Calculated properties

Q: What does TASK on r2SCAN geometries give for R3m InGaZnO₄ with Ti substituted for 4% of the Ga atoms (4.9×10²⁰ cm⁻³) (periodically doped crystal, Ga and Zn segregated by layer, neutral dopants, cell held at the pristine r2SCAN size and shape, no spin-orbit interaction) (remark: the same calculation in HSE06 missed its lab check)?
A: The rise of the absorption edge (undoped host with as many electrons in rigid bands) is 0.721 eV, the optical effective mass (undoped host with as many electrons in rigid bands) is 0.369 m_e and the unscreened plasma energy (undoped host with as many electrons in rigid bands) is 1.35 eV.

Q: What does TASK on r2SCAN geometries give for GaN (P63mc) with Zn on 2.78% of the Ga sites (1.2×10²¹ cm⁻³) (periodic array of neutral dopants, at the undoped r2SCAN lattice, no spin-orbit coupling) (remark: the same calculation in HSE06 missed its lab check)?
A: The rise of the absorption edge (undoped host with as many holes in rigid bands) is 0.279 eV, the optical effective mass (undoped host with as many holes in rigid bands) is 1.40 m_e and the unscreened plasma energy (undoped host with as many holes in rigid bands) is 1.10 eV.

Q: What does TASK on r2SCAN geometries give for InAs:C (F-43m, N_C = 5.6×10²⁰ cm⁻³, 3.12% of As sites) (periodic dopant array, charge state q = 0, cell fixed to the undoped r2SCAN+rVV10 lattice, no SOC) (remark: the same calculation in HSE06 missed its lab check)?
A: The rise of the absorption edge is 0.245 eV, the optical effective mass of the holes is 0.475 m_e and the unscreened plasma energy is 1.27 eV.

Q: What does r²SCAN give for Ge-doped β-Ga₂O₃ (C2/m, 2.5% of Ga sites substituted, 9.5×10²⁰ cm⁻³) (charge-neutral periodic doping, site bonded to 4 oxygen atoms, cell fixed to the undoped r2SCAN lattice, dopant site symmetry m, no spin-orbit interaction) (remark: the same calculation in HSE06 missed its lab check; another form is close in energy, and other methods may prefer it)?
A: The rise of the absorption edge (undoped host with as many electrons in rigid bands) is 1.048 eV, the optical effective mass (undoped host with as many electrons in rigid bands) is 0.426 m_e and the unscreened plasma energy (undoped host with as many electrons in rigid bands) is 1.76 eV.